Relaxed structures from a DFT study of Si on C's site near the interface of SiO2 on 4H-SiC(11-20)

They can include metastable forms and reference structures, such as a clean host or a free molecule. Learned potentials proposed many of the starting structures, and made any amorphous part.

A periodic cell (C159H8O114Si213), relaxed in HSE06:
494
Lattice="10.6618 10.0772 0 -10.6618 10.0772 0 0.455 0.5969 26.1351" pbc="T T T"
C -2.562 12.192 0.549
C 8.106 12.193 0.544
C -4.251 9.524 0.643
C 6.417 9.521 0.621
Si -7.857 10.23 0.635
Si 2.799 10.228 0.635
C -7.83 12.155 0.592
C 2.823 12.152 0.598
Si 4.574 5.192 0.75
C -6.113 7.076 0.67
C 4.555 7.078 0.688
Si -4.322 7.622 0.681
Si 6.345 7.622 0.683
Si -2.549 10.289 0.744
Si 8.118 10.289 0.734
Si 4.57 15.266 0.739
Si 1.026 2.633 0.77
C 0.935 4.53 0.791
C -4.328 4.596 0.837
Si -0.74 5.351 0.805
C -0.609 7.219 0.762
C -9.578 9.516 0.767
C 1.078 9.512 0.76
Si 1.02 12.71 0.778
Si -4.333 12.806 0.791
Si 6.331 12.803 0.784
C 0.933 14.607 0.792
C -4.326 14.675 0.844
Si -0.74 15.431 0.805
C -0.609 17.3 0.759
Si 1.177 7.669 0.905
Si 1.177 17.748 0.908
Si -1.64 2.727 2.148
Si 0.128 0.171 2.235
C -3.39 7.106 2.233
C 7.274 7.108 2.237
Si -1.614 7.769 2.249
C -6.987 9.615 2.206
C 3.673 9.615 2.207
C -1.646 9.656 2.248
C 9.017 9.657 2.242
Si -5.214 10.224 2.183
Si 0.126 10.245 2.234
Si 5.448 10.224 2.169
Si -6.965 12.743 2.196
Si 3.696 12.741 2.194
Si -1.643 12.805 2.151
Si -1.613 17.848 2.248
C 0.121 2.054 2.264
C 3.684 4.549 2.26
C -1.635 4.618 2.282
Si -3.412 5.223 2.322
Si 1.912 5.158 2.3
Si -6.942 7.711 2.259
Si 3.721 7.712 2.269
C -5.202 12.111 2.273
C 0.117 12.129 2.269
C 5.46 12.111 2.267
C 3.683 14.625 2.253
C -1.635 14.696 2.284
Si 1.911 15.235 2.299
Si -3.41 15.302 2.328
C 1.987 7.029 2.384
C 1.986 17.105 2.385
C -4.304 9.613 3.738
C 6.356 9.613 3.73
C -7.87 12.133 3.746
C 2.792 12.132 3.745
C -2.53 12.163 3.729
C 8.133 12.162 3.725
Si 1.012 2.677 3.797
C -4.313 4.568 3.821
C 1.017 4.558 3.826
Si -0.75 5.21 3.815
Si 4.579 5.197 3.796
C -6.047 7.096 3.779
C -0.744 7.111 3.791
C 4.615 7.096 3.789
Si -4.281 7.729 3.773
Si 1.038 7.716 3.83
Si 6.381 7.73 3.776
C -9.634 9.606 3.77
C 1.028 9.605 3.77
Si -7.862 10.242 3.755
Si 2.8 10.241 3.757
Si -2.535 10.27 3.771
Si 8.126 10.27 3.766
Si -4.312 12.757 3.793
Si 1.011 12.753 3.798
Si 6.35 12.755 3.788
C -4.313 14.647 3.827
C 1.016 14.634 3.825
Si -0.75 15.288 3.816
Si 4.578 15.273 3.788
C -0.744 17.189 3.792
Si 1.037 17.794 3.831
Si 0.132 0.164 5.309
C 0.127 2.054 5.325
Si -1.646 2.688 5.292
C -1.643 4.575 5.333
C 3.688 4.569 5.327
Si -3.418 5.203 5.338
Si 1.915 5.199 5.344
C -3.405 7.099 5.311
C 1.926 7.094 5.348
C 7.256 7.101 5.317
Si -6.961 7.72 5.309
Si -1.636 7.73 5.318
Si 3.702 7.719 5.318
C -6.973 9.609 5.294
C -1.647 9.621 5.305
C 3.689 9.608 5.298
C 9.014 9.62 5.301
Si -5.198 10.241 5.29
Si 0.133 10.241 5.311
Si 5.463 10.24 5.288
C -5.2 12.133 5.321
C 0.126 12.131 5.326
C 5.462 12.131 5.316
Si -6.978 12.757 5.296
Si -1.646 12.767 5.296
Si 3.684 12.755 5.294
C 3.687 14.645 5.319
C -1.644 14.653 5.337
Si -3.418 15.282 5.345
Si 1.914 15.276 5.341
C 1.925 17.171 5.349
Si -1.637 17.807 5.321
C -6.074 7.095 6.837
C -0.744 7.1 6.847
Si -4.302 7.723 6.839
Si 6.361 7.722 6.848
C -9.64 9.61 6.845
C -4.309 9.611 6.831
C 1.022 9.61 6.849
C 6.351 9.61 6.831
Si -7.864 10.24 6.835
Si -2.535 10.246 6.841
Si 2.798 10.238 6.84
Si 8.127 10.244 6.838
C -7.867 12.134 6.834
C -2.538 12.139 6.837
C 2.794 12.132 6.831
C 8.125 12.137 6.832
Si 1.018 2.681 6.861
C -4.309 4.569 6.863
C 1.023 4.568 6.873
Si -0.75 5.204 6.859
Si 4.58 5.201 6.862
C 4.588 7.096 6.852
Si 1.031 7.722 6.863
Si -4.314 12.76 6.857
Si 1.017 12.758 6.859
Si 6.348 12.757 6.852
C -4.309 14.648 6.872
C 1.023 14.646 6.869
Si -0.751 15.282 6.862
Si 4.58 15.277 6.851
C -0.745 17.178 6.852
Si 1.03 17.799 6.866
C 0.126 2.057 8.399
Si -1.649 2.681 8.375
C -1.641 4.569 8.383
C 3.69 4.569 8.396
Si -3.414 5.201 8.388
Si 1.916 5.2 8.404
C -3.41 7.097 8.37
C 1.922 7.096 8.385
C 7.251 7.098 8.383
Si -6.966 7.719 8.366
Si -1.637 7.724 8.374
Si 3.696 7.718 8.386
C -6.975 9.607 8.369
C -1.647 9.614 8.376
C 3.684 9.606 8.381
C 9.015 9.61 8.372
Si -5.201 10.242 8.372
Si 0.129 10.245 8.385
Si 5.459 10.238 8.374
C -5.204 12.136 8.392
C 0.125 12.138 8.396
C 5.457 12.132 8.386
Si -6.981 12.758 8.374
Si -1.65 12.763 8.38
Si 3.681 12.755 8.37
C 3.69 14.643 8.383
C -1.641 14.65 8.39
Si -3.416 15.281 8.399
Si 1.918 15.28 8.396
C 1.924 17.173 8.389
Si -1.635 17.799 8.384
Si 0.13 20.318 8.382
Si 1.013 2.677 9.943
C -4.302 4.566 9.92
C 1.028 4.565 9.941
Si -0.745 5.199 9.91
Si 4.582 5.2 9.934
C -6.071 7.088 9.883
C -0.741 7.095 9.899
C 4.589 7.093 9.918
Si -4.304 7.721 9.896
Si 1.031 7.722 9.904
Si 6.365 7.72 9.917
C -9.642 9.609 9.915
C -4.314 9.611 9.908
C 1.012 9.618 9.926
C 6.344 9.61 9.913
Si -7.865 10.234 9.909
Si -2.54 10.245 9.91
Si 2.79 10.236 9.921
Si 8.122 10.236 9.905
C -7.873 12.128 9.899
C -2.545 12.139 9.916
C 2.786 12.129 9.897
C 8.116 12.13 9.906
Si -4.319 12.76 9.934
Si 1.014 12.768 9.933
Si 6.343 12.755 9.926
C -4.304 14.648 9.936
C 1.032 14.653 9.932
Si -0.744 15.28 9.916
Si 4.586 15.273 9.913
C -0.732 17.173 9.909
Si 1.039 17.797 9.919
Si -1.661 2.673 11.438
C -1.631 4.559 11.432
Si -3.404 5.2 11.444
C -3.398 7.095 11.412
C 1.921 7.094 11.423
C 7.289 7.098 11.438
Si -6.946 7.703 11.413
Si -1.642 7.726 11.417
C -6.971 9.589 11.44
C -1.652 9.618 11.441
C 9.011 9.606 11.432
Si -5.208 10.242 11.447
Si 5.442 10.245 11.45
Si -6.993 12.747 11.432
Si 3.668 12.754 11.425
C 3.699 14.635 11.448
C -1.631 14.653 11.448
C 1.942 17.175 11.443
Si -1.604 17.801 11.444
C 0.105 2.048 11.491
C 3.694 4.558 11.471
Si 1.924 5.194 11.482
Si 3.701 7.706 11.458
C 3.676 9.597 11.466
Si 0.116 10.284 11.456
C -5.215 12.135 11.477
C 5.442 12.138 11.468
C 0.109 12.174 11.483
Si -1.66 12.768 11.451
Si -3.407 15.28 11.465
Si 1.935 15.286 11.462
Si 0.122 20.312 11.451
Si -0.72 5.201 12.945
C -5.999 7.031 12.884
C 4.669 7.042 12.934
C -0.768 7.088 12.933
Si -4.264 7.726 12.939
Si 0.967 7.8 12.874
C -7.925 12.075 12.898
C 2.736 12.119 12.906
Si 1.006 2.663 13.041
C 1.062 4.542 13.028
C -4.281 4.571 12.996
Si 4.59 5.149 13.024
Si 6.401 7.737 12.95
C -4.336 9.613 12.976
C 6.314 9.628 12.975
C 0.983 9.674 12.996
Si -7.887 10.202 12.969
Si -2.555 10.21 12.988
Si 2.775 10.238 13.002
Si 8.091 10.214 12.958
C -2.568 12.114 12.985
C 8.079 12.107 12.959
Si -4.322 12.751 13.029
Si 1.018 12.816 13.03
Si 6.334 12.769 13.014
C -4.285 14.64 13.019
C 1.086 14.706 13.032
Si 4.602 15.235 12.987
Si -0.709 15.305 12.957
C -0.692 17.182 12.979
Si 1.087 17.807 12.991
C 1.008 19.677 12.981
Si -1.699 2.694 14.41
C -1.644 4.572 14.445
Si -6.788 7.671 14.384
C 8.996 9.54 14.432
Si -7.055 12.579 14.416
Si 3.578 12.691 14.42
Si -1.69 12.83 14.426
Si -3.377 5.291 14.475
C -3.381 7.152 14.493
C 7.286 7.165 14.498
Si -1.613 7.664 14.503
Si 3.982 7.743 14.484
C -6.933 9.511 14.473
C -1.631 9.529 14.479
C 3.756 9.604 14.532
Si 0.037 10.294 14.514
C 0.05 12.177 14.543
C 5.372 12.151 14.55
C -1.628 14.702 14.468
Si -3.379 15.383 14.494
C 2.09 17.282 14.513
Si -1.618 17.768 14.499
Si 0.038 20.265 14.476
C 0.04 1.994 14.58
C 3.747 4.379 14.584
Si 1.965 5.015 14.642
Si -5.193 10.191 14.562
Si 5.493 10.265 14.567
C -5.262 12.072 14.557
C 3.733 14.59 14.57
Si 1.999 15.408 14.579
Si 1.892 7.197 14.782
H 8.514 9.923 15.337
H -2.149 9.889 15.375
H -7.752 12.067 15.613
H 2.883 12.216 15.627
O -5.888 7.258 15.72
O -4.228 5.026 15.843
O -0.91 6.838 15.803
O 4.875 7.344 15.825
O -4.443 9.448 15.82
O -7.59 9.466 15.78
O 6.289 9.532 15.81
O 5.487 12.795 15.846
O -4.239 15.059 15.842
O 0.973 15.159 15.811
O -0.941 17.007 15.829
O 0.569 19.524 15.826
O 0.899 4.758 15.861
Si -0.673 5.211 15.896
O 3.162 9.752 15.864
O 8.409 12.364 15.915
O 0.347 12.598 15.915
O -5.15 12.708 15.859
Si -0.634 15.4 15.898
Si 1.795 18.478 15.94
O 0.278 2.296 16
Si -4.352 7.806 15.969
Si 6.404 7.892 15.989
O 0.593 9.888 15.998
O -2.183 12.419 15.954
Si -5.655 14.286 15.983
Si 4.991 14.376 15.974
Si 1.812 8.865 16.233
Si -1.039 2.727 16.922
Si -0.945 12.902 16.913
O -1.153 4.348 17.193
O -1.049 14.517 17.204
O 1.668 17.706 17.341
O 4.362 4.548 17.408
O -3.72 7.511 17.442
O 7.071 7.572 17.434
O 4.368 14.693 17.415
O 1.69 8.093 17.62
O -1.052 2.013 18.334
O -0.897 12.154 18.315
Si -3.502 8.145 18.932
Si 7.235 8.164 18.943
Si 1.749 17.889 18.939
O -2.049 8.881 19.005
O 8.644 8.964 19.025
Si -6.15 14.392 18.989
Si 4.547 14.377 18.98
Si 1.711 8.025 19.213
O -7.339 8.069 19.201
O 5.883 9.026 19.18
O -4.804 9.088 19.168
O -6.522 12.877 19.326
O 3.892 12.963 19.305
O 6.112 14.338 19.347
O -4.626 14.614 19.45
O 0.661 19.013 19.366
O 3.294 8.115 19.522
O 0.619 9.136 19.636
O -6.978 10.45 19.686
O 3.861 10.51 19.667
O 3.546 5.303 19.785
O 1.422 16.562 19.816
Si -1.334 2.127 19.917
Si -6.257 9.047 19.874
Si -1.37 12.28 19.854
O -2.907 12.721 19.947
O 3.793 15.467 19.878
O 1.318 6.64 19.957
Si 4.489 9.085 19.98
Si -0.775 19.336 20.039
Si -0.917 9.313 20.104
O 1.774 2.148 20.235
O -3.486 7.1 20.158
O 7.299 7.117 20.16
O 7.779 12.515 20.203
Si -7.32 11.873 20.275
Si 3.304 11.854 20.284
O 1.7 12.003 20.297
O -1.188 10.837 20.511
O 9.78 10.79 20.508
Si -3.794 13.871 20.623
O -0.479 3.263 20.672
O -0.476 13.323 20.698
Si 6.875 13.764 20.654
Si 2.412 5.79 20.814
Si 2.489 15.792 20.77
Si 0.99 3.073 21.301
O -2.937 4.878 21.31
Si 0.992 13.06 21.297
O 1.794 14.459 21.34
O -6.075 8.648 21.426
O -2.886 14.976 21.35
O -0.891 18.528 21.421
O 1.668 4.525 21.468
O -1.042 8.484 21.463
O 4.725 8.732 21.536
Si -3.504 6.355 21.593
Si -3.428 16.466 21.599
O -4.778 13.304 21.747
O -6.927 11.927 21.835
O 3.716 11.905 21.842
O 5.811 13.333 21.764
O 3.096 6.651 22.007
O 3.009 16.688 22.019
O -5.02 6.36 22.169
O 5.71 6.39 22.155
Si -6.266 7.367 22.393
Si 4.474 7.398 22.42
Si -5.631 12.33 22.686
Si 5.011 12.309 22.697
O 1.003 2.361 22.765
O -2.58 6.982 22.76
O 0.991 12.419 22.79
O -2.506 17.109 22.753
Si -1.641 18.464 22.841
Si -1.738 8.349 22.894
O -4.776 11.028 23.041
O 5.919 11.033 23.018
O -2.746 9.548 23.236
O 8.009 9.599 23.153
O -6.273 7.883 23.919
O 4.439 7.857 23.96
O -0.565 8.268 24.01
Si -3.497 10.757 23.983
Si 7.209 10.754 23.95
O -2.582 12.098 23.972
O 8.101 12.108 23.966
O -6.087 13.053 24.042
O -0.505 18.377 23.991
O -0.614 3.787 24.082
O 4.549 13.002 24.065
O -0.628 13.855 24.087
Si 0.867 3.152 24.168
Si 0.854 13.223 24.18
O 2.237 4.027 24.36
O 2.224 14.101 24.361
O -3.064 4.556 24.469
O -3.07 14.635 24.473
Si -2.004 3.309 24.783
Si -2.019 13.379 24.784
Si 3.65 3.682 25.141
Si 3.636 13.749 25.145
Si -6.707 8.344 25.393
Si 3.969 8.341 25.413
Si -0.367 8.976 25.439
O -4.198 10.508 25.444
O 6.492 10.474 25.404
Si -0.352 19.062 25.435
Si -2.894 5.79 25.534
O -3.215 7.41 25.492
O 7.445 7.409 25.492
O -6.795 9.979 25.498
O 3.876 9.978 25.504
Si -2.893 15.867 25.538
O 0.777 2.453 25.632
O 4.313 5.108 25.569
O 0.963 9.946 25.555
O -1.516 10.111 25.564
O 9.153 10.112 25.553
O 0.768 12.527 25.644
O 4.311 15.174 25.559
O 0.972 20.034 25.563
O -1.287 5.648 25.709
O 2.477 7.741 25.725
O -1.286 15.728 25.709
O 2.469 17.818 25.724
H -4.652 12.979 25.76
H 6.018 12.964 25.753
H 1.913 5.53 26.057
H 1.911 15.604 26.057

A periodic cell (C159H8O114Si213, charge -1, net moment 1 μB), relaxed in HSE06:
494
Lattice="10.6618 10.0772 0 -10.6618 10.0772 0 0.455 0.5969 26.1351" pbc="T T T"
C -2.55 12.186 0.542
C 8.11 12.189 0.544
C -4.237 9.511 0.604
C 6.419 9.517 0.622
Si -7.858 10.227 0.63
Si 2.805 10.218 0.629
C -7.826 12.149 0.586
C 2.828 12.144 0.601
Si 4.58 5.184 0.739
C -6.111 7.07 0.669
C 4.553 7.071 0.669
C -0.609 7.219 0.738
Si -4.317 7.614 0.669
Si 6.344 7.617 0.678
Si -2.537 10.279 0.719
Si 8.119 10.285 0.735
Si 4.573 15.259 0.738
Si 1.03 2.629 0.751
C 0.938 4.527 0.786
C -4.324 4.59 0.837
Si -0.735 5.35 0.8
C -9.58 9.511 0.763
C 1.082 9.508 0.756
Si 1.026 12.706 0.778
Si -4.323 12.797 0.782
Si 6.335 12.798 0.783
C 0.937 14.603 0.795
C -4.319 14.667 0.839
Si -0.737 15.426 0.809
C -0.608 17.295 0.767
Si 1.179 7.665 0.896
Si 1.178 17.745 0.91
Si -1.638 2.727 2.146
Si -1.64 12.8 2.149
Si 0.127 0.17 2.232
C -3.389 7.104 2.229
C 7.27 7.105 2.239
Si -1.612 7.768 2.235
C -6.986 9.613 2.202
C 3.675 9.61 2.205
C -1.645 9.654 2.237
C 9.016 9.656 2.246
Si -5.21 10.221 2.158
Si 0.129 10.243 2.229
Si 5.449 10.221 2.169
Si -6.962 12.74 2.189
Si 3.698 12.738 2.196
C 0.124 2.053 2.253
C 3.686 4.547 2.254
C -1.632 4.618 2.282
Si -3.409 5.221 2.322
Si 1.913 5.156 2.297
Si -6.941 7.709 2.258
Si 3.72 7.707 2.258
C -5.198 12.109 2.266
C 0.12 12.127 2.27
C 5.462 12.109 2.268
C 3.684 14.623 2.254
C -1.634 14.693 2.287
Si 1.912 15.234 2.302
Si -3.41 15.298 2.327
Si -1.616 17.846 2.253
C 1.984 7.027 2.383
C 1.986 17.105 2.389
C -4.306 9.614 3.726
C 6.355 9.614 3.734
C -7.869 12.135 3.743
C 2.792 12.132 3.747
C -2.531 12.162 3.727
C 8.134 12.165 3.726
Si 1.012 2.678 3.792
C -4.313 4.57 3.823
C 1.017 4.559 3.827
Si -0.75 5.212 3.816
Si 4.576 5.197 3.795
C -6.049 7.097 3.782
C -0.746 7.113 3.788
C 4.609 7.097 3.789
Si -4.281 7.73 3.77
Si 1.036 7.716 3.833
Si 6.376 7.73 3.779
C -9.635 9.609 3.77
C 1.027 9.606 3.77
Si -7.861 10.243 3.752
Si 2.799 10.24 3.756
Si -2.535 10.269 3.763
Si 8.125 10.272 3.769
Si -4.313 12.756 3.79
Si 1.011 12.753 3.8
Si 6.35 12.757 3.789
C -4.315 14.647 3.827
C 1.015 14.635 3.828
Si -0.753 15.288 3.82
Si 4.577 15.274 3.791
C -0.748 17.19 3.799
Si 1.034 17.796 3.834
Si 0.129 0.169 5.312
C 0.125 2.06 5.325
Si -1.648 2.694 5.296
C -1.645 4.581 5.338
C 3.684 4.574 5.329
Si -3.421 5.208 5.342
Si 1.91 5.202 5.349
C -3.409 7.105 5.314
C 7.247 7.104 5.325
Si -6.965 7.724 5.312
Si -1.639 7.734 5.321
Si 3.696 7.722 5.325
C -6.976 9.613 5.296
C -1.652 9.624 5.305
C 3.685 9.611 5.301
C 9.009 9.625 5.307
Si -5.201 10.244 5.286
Si 0.13 10.243 5.312
Si 5.459 10.243 5.292
C -5.204 12.136 5.32
C 0.123 12.134 5.327
C 5.459 12.136 5.319
Si -6.982 12.761 5.297
Si -1.65 12.769 5.297
Si 3.681 12.759 5.297
C 3.684 14.65 5.323
C -1.649 14.656 5.34
Si -3.425 15.285 5.348
Si 1.91 15.28 5.345
Si -1.644 17.811 5.327
C 1.919 7.098 5.362
C 1.919 17.176 5.356
C -6.08 7.102 6.844
Si -4.306 7.729 6.846
C -4.316 9.618 6.833
C 6.344 9.618 6.838
Si -7.869 10.248 6.839
Si 2.792 10.244 6.845
Si -2.54 10.251 6.846
Si 8.12 10.252 6.844
C -7.873 12.142 6.837
C -2.544 12.145 6.838
C 2.788 12.139 6.835
C 8.12 12.146 6.837
Si 1.012 2.689 6.866
C -4.314 4.577 6.869
C 1.018 4.578 6.88
Si -0.756 5.212 6.868
Si 4.571 5.208 6.87
C -0.751 7.108 6.859
C 4.576 7.103 6.866
Si 1.025 7.728 6.885
Si 6.35 7.729 6.859
C -9.647 9.619 6.851
C 1.015 9.616 6.853
Si -4.321 12.765 6.86
Si 1.01 12.764 6.861
Si 6.343 12.765 6.857
C -4.317 14.655 6.876
C 1.015 14.653 6.873
Si -0.76 15.288 6.868
Si 4.574 15.284 6.858
C -0.756 17.185 6.862
Si 1.021 17.807 6.873
C 0.118 2.07 8.407
Si -1.658 2.694 8.384
C -1.648 4.582 8.394
C 3.681 4.58 8.405
Si -3.422 5.212 8.398
Si 1.906 5.212 8.418
C -3.416 7.107 8.38
C 1.908 7.107 8.424
C 7.234 7.108 8.398
Si -6.975 7.729 8.375
Si -1.642 7.733 8.393
Si 3.683 7.727 8.409
C -6.984 9.618 8.377
C -1.655 9.623 8.386
C 3.675 9.616 8.387
C 9.004 9.622 8.381
Si 5.449 10.248 8.382
Si -5.208 10.25 8.379
Si 0.122 10.25 8.391
Si 10.782 10.254 8.39
C -5.213 12.144 8.395
C 0.115 12.146 8.396
C 5.448 12.143 8.39
Si -6.99 12.768 8.381
Si -1.66 12.77 8.384
Si 3.671 12.764 8.376
C -1.653 14.659 8.394
C 3.681 14.654 8.389
Si -3.429 15.29 8.408
Si 1.907 15.29 8.402
C 1.911 17.185 8.398
Si -1.651 17.811 8.394
C -4.312 4.58 9.93
Si -0.755 5.214 9.928
C -6.077 7.102 9.892
C -0.751 7.109 9.925
Si -4.305 7.732 9.912
Si 6.341 7.734 9.938
C -9.656 9.627 9.927
C -4.321 9.623 9.918
C 1.002 9.626 9.928
C 6.329 9.624 9.922
Si -7.875 10.249 9.919
Si 2.777 10.245 9.928
Si -2.547 10.253 9.928
Si 8.106 10.252 9.915
C -7.885 12.142 9.907
C -2.557 12.148 9.919
C 2.773 12.141 9.9
C 8.105 12.146 9.915
Si -4.331 12.771 9.94
Si 1 12.777 9.936
Si 6.33 12.768 9.934
C -4.318 14.66 9.943
C 1.017 14.665 9.935
Si -0.761 15.294 9.923
Si 4.576 15.286 9.923
C -0.756 17.188 9.924
Si 1.02 17.814 9.929
Si 1.002 2.695 9.957
C 1.019 4.583 9.953
Si 4.567 5.213 9.95
C 4.565 7.106 9.951
Si 1.019 7.733 9.97
C -3.397 7.109 11.432
Si -6.958 7.72 11.42
C 8.986 9.627 11.445
Si -7.008 12.766 11.443
Si 3.65 12.767 11.431
C 1.928 17.195 11.446
C 0.093 2.076 11.511
Si -1.676 2.692 11.454
C -1.642 4.578 11.452
C 3.68 4.575 11.484
Si -3.416 5.214 11.46
Si 1.912 5.222 11.499
C 1.892 7.113 11.523
C 7.242 7.117 11.47
Si -1.629 7.738 11.46
Si 3.664 7.72 11.505
C -6.978 9.607 11.452
C -1.66 9.631 11.466
C 3.655 9.612 11.47
Si -5.211 10.257 11.462
Si 0.113 10.275 11.461
Si 5.418 10.257 11.46
Si 10.764 10.258 11.465
C -5.231 12.15 11.481
C 0.093 12.178 11.479
C 5.423 12.152 11.47
Si -1.675 12.78 11.453
C -1.649 14.669 11.452
C 3.682 14.651 11.454
Si -3.43 15.297 11.477
Si 1.921 15.307 11.464
Si -1.639 17.821 11.46
C -6.011 7.047 12.889
C -7.942 12.098 12.909
C 2.709 12.132 12.909
C -4.303 4.583 13.006
C 1.061 4.596 13.042
Si -0.734 5.226 12.975
Si 4.563 5.171 13.049
C -0.763 7.107 12.991
C 4.574 7.07 13.026
Si -4.271 7.741 12.954
Si 6.331 7.758 12.994
C -4.331 9.629 12.995
C 6.268 9.645 12.997
C 0.978 9.669 12.986
Si -7.904 10.226 12.977
Si -2.543 10.229 13.028
Si 2.753 10.243 13.005
Si 8.051 10.229 12.975
C -2.593 12.134 12.983
C 8.055 12.121 12.966
Si -4.345 12.772 13.033
Si 0.993 12.848 13.013
Si 6.31 12.778 13.02
C -4.309 14.665 13.028
C 1.069 14.736 13.028
Si -0.73 15.334 12.957
Si 4.584 15.25 12.997
C -0.715 17.209 12.984
Si 1.066 17.828 12.995
C 0.991 19.697 12.988
Si 0.997 2.703 13.071
Si 1.006 7.777 13.125
Si -1.723 2.706 14.42
Si -6.81 7.691 14.381
C 8.972 9.565 14.441
Si -7.077 12.608 14.43
Si 3.548 12.708 14.418
Si -1.729 12.882 14.41
C -1.675 4.578 14.458
Si -3.4 5.305 14.488
C -3.398 7.17 14.511
C 7.255 7.195 14.513
Si -1.622 7.678 14.547
C -6.949 9.531 14.474
C -1.58 9.555 14.548
Si 10.68 10.205 14.482
Si 0.085 10.366 14.469
C -0.003 12.248 14.499
C 5.332 12.155 14.54
C -1.657 14.749 14.463
Si -3.406 15.417 14.503
C 2.072 17.304 14.511
Si -1.65 17.796 14.503
C 0.022 2.009 14.592
C 3.731 4.405 14.598
Si 1.974 5.122 14.644
Si 3.822 7.747 14.613
C 3.647 9.644 14.57
Si -5.209 10.211 14.57
Si 5.396 10.266 14.584
C -5.284 12.092 14.56
C 3.707 14.603 14.584
Si 1.978 15.431 14.583
H 8.49 9.945 15.348
H -2.103 9.933 15.434
Si 1.77 7.225 15.487
H -7.77 12.085 15.624
H 2.863 12.231 15.636
O -5.921 7.271 15.718
O 0.857 4.712 15.778
O -4.26 5.029 15.849
O -0.943 6.824 15.835
O -7.605 9.487 15.781
O -4.467 9.463 15.828
O 6.234 9.558 15.812
O 0.993 10.2 15.796
O 5.459 12.785 15.841
O 0.947 15.205 15.814
O -0.961 17.049 15.83
O 0.552 19.534 15.829
Si -0.695 5.196 15.915
O 4.851 7.375 15.863
O 8.382 12.363 15.918
O -2.23 12.468 15.932
O -5.163 12.727 15.858
O 0.291 12.682 15.869
O -4.256 15.08 15.85
Si -0.66 15.444 15.893
Si 1.783 18.495 15.946
O 0.253 2.272 16.02
Si -4.387 7.82 15.972
Si 6.375 7.922 16.008
Si 2.396 9.427 15.972
Si -5.669 14.303 16.001
Si 4.968 14.365 15.988
Si -1.065 2.706 16.935
Si -0.992 12.962 16.888
O 1.571 6.983 17.142
O -1.157 4.325 17.209
O -1.093 14.573 17.196
O 1.683 17.717 17.345
O 4.372 4.526 17.441
O -3.783 7.499 17.439
O 7.076 7.602 17.433
O 4.359 14.622 17.447
O 2.64 9.231 17.512
O -1.112 1.969 18.333
O -0.934 12.213 18.273
Si 1.939 7.881 18.517
Si -3.52 8.146 18.916
O -2.058 8.83 18.942
Si 1.786 17.846 18.948
Si 7.23 8.187 18.95
O 8.683 8.913 19.044
Si 4.575 14.228 18.993
Si -6.074 14.274 19.002
O 0.637 8.846 19.05
O 3.518 7.806 19.197
O -7.287 7.969 19.207
O -4.81 9.115 19.17
O 5.932 9.128 19.159
O -6.42 12.724 19.254
O 4.096 12.724 19.252
O 6.137 14.318 19.371
O -4.515 14.434 19.386
O 0.704 18.968 19.401
O 1.502 6.626 19.642
O -7.103 10.36 19.713
Si 4.463 8.923 19.839
Si -0.716 9.148 19.845
O 3.648 10.287 19.763
Si -1.297 12.163 19.844
O 1.453 16.508 19.805
Si -1.337 2.091 19.926
O 3.674 5.099 19.928
Si -6.262 9.018 19.877
O 3.732 15.223 19.92
O -3.528 7.084 20.126
O -2.844 12.533 20.098
Si -0.741 19.3 20.053
O 1.827 2.242 20.201
O 7.226 7.111 20.152
Si -7.304 11.84 20.249
O -0.893 10.695 20.296
Si 3.338 11.738 20.266
O 1.769 12.096 20.261
O 7.784 12.48 20.261
O 9.815 10.761 20.505
O -0.482 3.247 20.632
Si -3.723 13.772 20.633
Si 2.43 5.835 20.663
O -0.468 13.228 20.728
Si 6.9 13.755 20.685
Si 2.482 15.728 20.794
Si 1.003 3.163 21.244
O -2.906 4.883 21.312
O -0.819 8.444 21.313
Si 1.01 13.04 21.321
O -2.862 14.954 21.305
O 1.572 4.647 21.385
O -6.049 8.629 21.429
O 4.743 8.601 21.407
O -0.865 18.503 21.442
O 1.699 14.492 21.454
Si -3.46 6.371 21.57
Si -3.457 16.425 21.579
O -6.879 11.883 21.803
O 3.758 11.878 21.819
O -4.741 13.294 21.774
O 5.84 13.351 21.813
O 3.063 6.649 21.936
O 3.068 16.649 21.994
O 5.701 6.314 22.185
O -4.952 6.372 22.213
Si -6.227 7.349 22.393
Si 4.451 7.341 22.362
O 1.038 2.436 22.712
O -2.479 7.054 22.652
Si -1.58 8.395 22.727
Si -5.598 12.29 22.673
Si 5.029 12.292 22.693
O -2.525 17.085 22.726
O 1.025 12.367 22.806
Si -1.648 18.428 22.841
O -4.722 10.991 23.009
O 5.937 11.016 23.015
O -2.588 9.61 23.09
O 8.022 9.579 23.164
O -6.278 7.869 23.92
O 4.407 7.858 23.905
O -0.487 8.307 23.935
Si -3.417 10.723 23.921
Si 7.222 10.739 23.948
O -2.556 12.098 23.965
O 8.115 12.095 23.969
O -6.089 12.986 24.04
O -0.523 18.337 24.008
Si 0.885 3.176 24.135
O -0.609 3.788 24.076
O 4.544 12.963 24.07
O -0.604 13.848 24.078
Si 0.871 13.202 24.177
O 2.259 4.042 24.355
O 2.234 14.088 24.37
O -3.059 4.55 24.465
O -3.054 14.628 24.469
Si -1.994 3.303 24.776
Si -1.998 13.377 24.774
Si 3.667 3.662 25.123
Si 3.647 13.731 25.145
Si -6.703 8.337 25.39
Si 3.967 8.329 25.371
Si -0.345 8.972 25.391
O -4.15 10.437 25.376
O 6.498 10.47 25.405
Si -0.356 19.046 25.436
Si -2.891 5.781 25.531
O -3.216 7.398 25.479
O 7.456 7.403 25.493
O 0.976 9.949 25.549
O -6.786 9.974 25.499
O 3.879 9.968 25.497
O -1.503 10.099 25.537
Si -2.885 15.861 25.534
O 0.797 2.458 25.599
O 4.341 5.083 25.556
O 9.155 10.102 25.559
O 0.771 12.522 25.649
O 4.323 15.158 25.558
O 0.969 20.022 25.559
O -1.285 5.639 25.709
O 2.479 7.734 25.718
O -1.277 15.72 25.71
O 2.472 17.814 25.729
H -4.636 12.951 25.752
H 6.022 12.958 25.753
H 1.918 5.528 26.053
H 1.914 15.6 26.059
